With PBEsol, we obtain for CoPdPtNi2 in Pc (2 + 2 superlattice) a calculated density of 12.78 g/cm3, a mean NN distance of 2.524 Å, a unit-cell edge length a of 10.51 Å, a lattice parameter b of 5.248 Å, a unit cell dimension c of 4.550 Å and a ∠(a, c) of the conventional cell of 98.36 deg.